First-principles data

crystal & space group & functional & net magnetic moment [μB per atom] \\
\hline
Sn3SiO8 & #65 & hybrid DFT (HSE06) & 0.00 \\